Ag₂In intermetallic [Cm, No. 8], (001) biaxial strain, ε = -1.2%; MACE-MPA-0 (machine-learned potential); V/N: 19.6 A^3/atom
palladium germanide Pd₂Ge [P6₃/mmc, No. 194], at 4.5 GPa; PBEsol; density of states N(E) averaged over approximately EF ± 0.2 eV: 0.499 states/eV per atom